DFT results

| crystal | space group | system | method | remark | result |
|---|---|---|---|---|---|
| Li₂CuBi | Fm3̄m | under 16 GPa pressure | DFT-PBEsol | - | mean density of states in a window of roughly ±0.2 eV centred on E_F 0.275 states/eV per atom; ⟨v_F⟩ 8.421 10⁵ m/s |
| AuGa₃ | Pm3̄n | under 10 GPa pressure | DFT-r2SCAN | doubtful | mean density of states in a window of roughly ±0.2 eV centred on E_F 0.353 states/eV per atom |
| Ti₃VSi₂Ge₂ | Pmmm | under 12 GPa pressure | DFT-r2SCAN | - | mean density of states in a window of roughly ±0.2 eV centred on E_F 0.552 states/eV per atom |
| K₂BiNbO₆ | Pmm2 | - | DFT-r2SCAN | - | mean density of states in a window of roughly ±0.2 eV centred on E_F 0.192 states/eV per atom |
| MoVS₄ | - | 2D sheet, uniaxial strain of +1.6% in the sheet plane, transverse to the shortest primitive vector | DFT-PBEsol | - | mean density of states in a window of roughly ±0.2 eV centred on E_F 0.522 states/eV per atom; total energy per atom referenced to zero strain 2.334 meV per atom; σ_2D (uniaxial, tensile positive) 1.686 N/m |
| Pd₃NiGe₂Si₂ | Pm | - | AM05 | - | mean density of states in a window of roughly ±0.2 eV centred on E_F 0.304 states/eV per atom |
| MnP-type FeAs | - | +1.5% biaxial strain in (100), no Poisson relaxation | LAK | doubtful | mean density of states in a window of roughly ±0.2 eV centred on E_F 0.078 states/eV per atom |
| Nb₂S₃Te | P3m1 | - | DFT-PBE | - | mean density of states in a window of roughly ±0.2 eV centred on E_F 0.949 states/eV per atom |
| Hf₄CN₃ | Cmmm | biaxially strained by +2% in the (100) plane | DFT-r2SCAN | - | mean density of states in a window of roughly ±0.2 eV centred on E_F 0.250 states/eV per atom; total energy per atom referenced to zero strain 16.33 meV per atom; direction-averaged in-plane stress σ_ip (positive for tension) 10.82 GPa |
| TiNi₂Zn | Fm3̄m | - | vdW-DF-C09 | - | mean density of states in a window of roughly ±0.2 eV centred on E_F 0.748 states/eV per atom; ⟨v_F⟩ 3.581 10⁵ m/s |
| MoNb₄C₂N₃ | R3̄m | under 5 GPa pressure | DFT-PBE | doubtful: the k-mesh, or the interpolation on it, may be too coarse | mean density of states in a window of roughly ±0.2 eV centred on E_F 0.495 states/eV per atom |
| Hf₂PtSe₄Te₂ | P3m1 | - | DFT (LDA) | - | mean density of states in a window of roughly ±0.2 eV centred on E_F 0.171 states/eV per atom |